DFT results

r²SCAN+D3(BJ) gives triclinic C6H3I2NSe3 (space group No. 2) (+3% uniaxial strain along [010]) a total energy per atom referenced to zero strain of 0.432 meV/atom and a uniaxial stress (tension positive) of 0.262 GPa.